{"formula": "an extra La atom in amorphous Nb2O5", "case": "charge +3, mean over cells' lowest sites", "xc": "r²SCAN", "remark": "a learned potential made the glass", "Bader charge of La [e]": 2.27, "net spin moment [μB]": 0.0}